a shorted capacitor of wurtzite Al0.67Sc0.33N (0001) between Ru(0001) electrodes, 8 cation planes thick, ordered alloy with zigzag chains of the rarer cation, hcp Ru strained to fit the film, abrupt single-domain model, with 1/3 N removed for each outermost cation at its top interface, polarized away from the top interface by r2SCAN+rVV10 (remark: the same calculation in HSE06 missed its lab check) => Φ<sub>n</sub> (P pointing away from the interface) 1.33 eV, electron Schottky barrier height with polarization pointing toward the interface 1.75 eV, p-type SBH (polarization away from the interface) 2.00 eV, hole Schottky barrier height with polarization pointing toward the interface 1.58 eV
indium gallium oxide (amorphous, 1 In per 2 Ga), O atom (bonded to 1 In and 2 Ga; 2.91 Å from the defect) (the higher in shift of 2 such) at an O vacancy (charge 0; the missing O was bonded to 1 In and 2 Ga; nearest metals Ga at 1.5 Å, In at 1.5 Å, Ga at 2.5 Å, Ga at 3.3 Å and In at 3.4 Å) by r2SCAN (remark: not checked against measurements; a learned potential made the glass; with the core hole its sign may differ) => O 1s BE shift (initial state only) vs. mean O BE of the defect-free film 0.80 eV, O 1s BE shift (initial state only, same atom, defective minus pristine) 0.25 eV
reaction Al(CH<sub>3</sub>)<sub>3</sub>* + CuI* → Al(CH<sub>3</sub>)<sub>3</sub>I* + Cu* on Al/Cu-terminated η2-CuAl(001) (axes b < c < a) by optB88-vdW//rev-vdW-DF2 (remark: the same calculation in rev-vdW-DF2 missed its lab check; further bonds break past the saddle) => E<sub>a</sub> relative to separately adsorbed reactants 1.16 eV
cadmium telluride in F-43m, biaxial tension, ε<sub>xx</sub> = ε<sub>yy</sub>, σ<sub>zz</sub> = 0, z ⊥ (110) by r2SCAN (remark: past the first instability in r2SCAN) => in-plane normal stress along [001] at maximum stress (tension positive) 6.27 GPa, in-plane normal stress perpendicular to [001] at maximum stress (tension positive) 6.64 GPa, shortest interatomic distance d(Cd–Te) at the highest stress for pairs that were neighbours before straining 2.89 Å, length of the longest original Cd–Te bond at the stress maximum 3.27 Å
orthorhombic antimony(III) sulfide, erbium substitutional on antimony (Er<sub>Sb</sub>), Wyckoff 4c, CN = 5 (S), d<sub>avg</sub> = 2.70 Å by HSE06 => d<sub>min</sub>(Er–S), q = +2 2.68 Å, Δr(Er) from the lattice site, q = +2 0.88 Å, d<sub>min</sub>(Er–S), q = 0 2.74 Å, Δr(Er) from the lattice site, q = 0 0.43 Å, d<sub>min</sub>(Er–S), q = -2 2.74 Å, Δr(Er) from the lattice site, q = -2 0.43 Å
Si<sub>0.5</sub>Ge<sub>0.5</sub>(100) passivated with OH on the Si end and H on the Ge end of every dimer, switching sides from one dimer to the next in the row, F atom (in F5W; bonded to W; accepting an H bond from O; one of 5 alike) of the adsorbed product of the step O-H* + WF6 → O-WF5* + HF, adsorbed at a surface density of 0.82 × 10¹⁴ per cm² by PBEsol ΔSCF on r2SCAN+rVV10 geometries (remark: not checked against measurements; one random arrangement of the alloy; the product may have lower forms; less sure, as electrons probably drifted into a level that the hole pulls down) => E<sub>B</sub>(F 1s) − E<sub>B</sub>(F 1s, F bonded to W in WF<sub>6</sub> gas) -3.55 eV
W on the Ni site at the (101) twin boundary in MnP-type NiSi, 0.99 solute atoms/nm² by LAK + Landauer transport (remark: the same calculation in r2SCAN missed its lab check on pure metals' clean boundaries; a lower structure may exist; may not be converged) => solute contribution to the specific grain boundary resistance 0.33 fΩ m², specific resistance 2.09 fΩ m², mean electron reflectivity 56.3 %, area-normalised Landauer conductance, G/A 0.2700 ×10¹⁵ S/m²
bare wurtzite ZnO(10-10), reaction H2 → H* + H* (dissociative adsorption), periodic cell with a 1.34 nm² cross section by r2SCAN+rVV10 (remark: charges from the smooth valence density) => AIM charge of the reacting Zn atom in the transition structure 1.20 e, AIM charge of the reacting O atom in the transition structure -1.21 e
the reaction cyclo[CCHCHCHCHCH]* → CHCHCHCHCCH* on Cu(111) by optB88-vdW//rev-vdW-DF2 (remark: the same calculation in rev-vdW-DF2 missed its lab check) => reaction barrier measured from the adsorbed reactant 2.64 eV
In<sub>2</sub>O<sub>3</sub> with an amorphous structure, O atom (bonded to 3 In; to 4 In without the defect; 3.10 Å from the defect) at interstitial H (charge -1; as H on metal; nearest metals In at 2.0 Å, In at 2.1 Å, In at 2.4 Å, In at 2.8 Å and In at 3.3 Å) by r2SCAN (remark: such values missed their lab check; a learned potential made the glass; usually not the lowest form at this charge) => ¹⁷O C_Q 4.93 MHz, EFG asymmetry parameter η 0.17
β-Si<sub>3</sub>N<sub>4</sub>(10-10) slab capped with 4.5 NH<sub>2</sub>/nm² and 4.5 NH/nm², etch step (*N)3Si(NH2) + HCl(g) → (*N)3SiCl + NH3(g) (HCl replacing NH2), periodic slab with a lateral area of 1.32 nm² by transition-state theory on r2SCAN+rVV10 (remark: this method missed its lab check on barriers; a higher saddle may lie on the way; a lower path may exist; the saddle covers only a later part of the step) => common logarithm of the rate in s⁻¹ per empty site for crossing the barrier from the gas at 1 Torr and 600 °C 1.9
amorphous InGaZnO4 (cooled at 3 K/ps), O atom (of a hydroxyl; neighbours Zn at 2.01 Å (which has 4 O), Zn at 2.03 Å (4 O), In at 2.19 Å (6 O); H at 1.004 Å; 1.0 Å from the defect) at interstitial H (charge +1; as a hydroxyl; nearest metals Zn at 2.4 Å, Zn at 2.4 Å, In at 2.6 Å, Zn at 2.7 Å and In at 2.9 Å), 1 eV broadening, energy scale calibrated to ZnO's measured peak by r2SCAN with a full core hole (remark: such values missed their lab check; a learned potential made the glass) => O K-edge absorption threshold (taken at a cross-section of 0.25 Mb) 534.06 eV, O K-edge XAS centroid (528–548 eV) 539.49 eV, photon energy hν of the single maximum in the O K-edge photoabsorption cross-section 538.9 eV
gaseous BCl(NEtMe), name: chloro(ethylmethylamido)boron by binary-encounter-Bethe (BEB) theory on G0W0 levels//ωB97X-D3(BJ) (remark: this method missed its lab check) => peak total electron-impact ionisation cross-section 16.4 Å²
ditantalum nitride in P-31m, hafnium diffusing by the vacancy mechanism, substitutional on the Ta site, paired with V_Ta by r2SCAN => Bader charge on Hf at the saddle point 1.13 e, Hf magnetic moment at the saddle point 0 μB, relaxation volume at the saddle point -2.7 Å³, d<sub>min</sub>(Hf-N) at the TS 2.60 Å, d<sub>min</sub>(Hf-Ta) at the TS 2.72 Å
nickel monoaluminide in Pm-3m, yttrium diffusing by the vacancy mechanism, starting from Y_Ni + V_Ni, lowest-energy pair with Y moved to the Al site by r2SCAN (remark: this method missed its lab check; may not be converged with the cell's size; an upper bound) => activation energy of diffusion at a fixed vacancy concentration 2.17 eV
gas-phase adduct of SiCl(CH<sub>3</sub>)(OH)<sub>2</sub> with H<sub>2</sub>O preceding protonolysis to SiCl(OH)<sub>3</sub> and CH<sub>4</sub>, spin-zero state by ωB97X-D3(BJ) => d(Si–C) for the bond broken by the reaction 1.84 Å, MBO of the Si–C bond that breaks in the reaction 1.17, d(H–O) for the bond broken by the reaction 0.97 Å, MBO of the H–O bond that breaks in the reaction 0.97, r_Si–O (bond formed during the reaction) 3.39 Å, MBO of the Si–O bond that forms in the reaction 0.05